[HSE06] LaScC in Pmmn, Sr substituting for La, 1 in 12: N(E) within ~0.4 eV of EF = 0.550 states/eV per atom